First-principles data

Si2GeSn [Pmm2], +1.5% biaxial strain in the (001) plane | GGA-PBEsol | volume per atom: 24.3 Å³ per atom
rhombohedral Cl<sub>2</sub>F<sub>6</sub>Ru [No. 148] | DFT-LDA | magnetic moment per atom: 0.22 μB per atom
trigonal Al<sub>6</sub>Cu<sub>2</sub>MoNb<sub>3</sub> [No. 156] | HSE | electronic DOS in a window of about ±0.4 eV centered on the Fermi energy: 0.234 states/eV per atom
tetragonal AsCl<sub>5</sub>La<sub>2</sub>Na<sub>2</sub> [No. 139] | PBE0 | computed bandgap energy: 1.20 eV
trigonal CrPV [No. 162] | HSE | formation energy: 0.05 eV atom⁻¹
trigonal AlO<sub>8</sub>RbSe<sub>2</sub> [No. 164], external pressure of 12 GPa | SevenNet-l3i5 (machine-learned potential) | volume per atom: 13.3 Å³ per atom
Cr3FeAl4 [P4/mmm] | GGA-PBEsol (remark: not the ground state) | ρ: 5.094 g/cc | nearest-neighbor distance averaged over all atoms: 2.552 Å | lattice parameter a: 2.974 Å | c-axis lattice parameter: 11.79 Å | average distance from the Cr site to its 14 nearest neighbors: 2.757 Å
Fe3B [I-42m], -2.4% biaxial strain in the (100) plane | MVS | magnetic moment per atom: 1.74 μB per atom